Calculations on ScNiSn2 (space group Cmcm) with r2SCAN meta-GGA yield an average Bader volume of Sc of 12.7 Å³, an average Bader volume of Ni of 16.3 Å³ and an average Bader volume of Sn of 24.5 Å³.